First-principles data

Crystal, Case, Theory, Remark, Result
bare Ru(0001), "surface Ru atom (bonded to H and 9 Ru, and to 2 C of the adsorbate; 0.2 Å above the adsorbate-free surface's top heavy atom) beside the adsorbed product of the step Et* → CH2=CH2* + H* (earlier: Et is adsorbed alone), coverage 0.99 per nm²", RPBE ΔSCF on r2SCAN+rVV10 geometries, the product may have lower forms, BE(Ru 3d5/2) relative to the Fermi edge with single-line experimental calibration 279.96 eV; ΔBE(Ru 3d5/2) vs. the substrate peak -0.04 eV
bare RuAl(110) surface, "surface Ru atom (bonded to 6 Al and 4 Ru, and to 2 Cl and Mo of the adsorbate; 0.4 Å above the adsorbate-free surface's top heavy atom) beside intact adsorbed MoOCl4, adsorbed at an areal density of 1.00/nm²", PBEsol ΔSCF on r2SCAN+rVV10 geometries, "its lab check passed, but had no case like this; its calibration, in a metal, may not carry over; at best metastable, as a reacted form is lower", BE(Ru 3d5/2) relative to the Fermi edge with single-line experimental calibration 279.20 eV